An O atom (bonded to 3 Ga; 3.69 Å from the defect) at an O vacancy holding one H (charge -1; as H on metal; the missing O was bonded to 3 Ga; nearest metals Ga at 1.9 Å, Ga at 1.9 Å, Ga at 2.0 Å, Ga at 2.6 Å and Ga at 3.2 Å) in Ga2O3 (amorphous) was studied in DFT-r2SCAN (remark: such values missed their lab check; a learned potential made the glass; metals trap two of the electrons), where its quadrupole coupling C_Q of ¹⁷O equals 4.86 MHz and its field-gradient asymmetry η equals 0.78.
Cd_In in cubic indium oxide (on In bonded to 6 O at 2.19 Å on average, magnetization 1 μB per cell at charge 0 and 0 μB per cell at charge -1) was studied in r2SCAN + one-dimensional multiphonon theory with HSE06 coupling (remark: the host also self-traps holes; from an extrapolated curve; near or past the s-wave limit, so it only shows fast capture; such values missed their lab check badly, and real capture can be far faster), where its direct multiphonon capture cross-section at 300 K (hole capture at charge -1) equals 9e-14 cm².